| formula | symmetry | functional | ⟨d_NN⟩ (Si site, 13-fold coordination) [angstrom] |
|---|---|---|---|
| IrCoSi2 | P21 | DFT-PBEsol | 2.629 |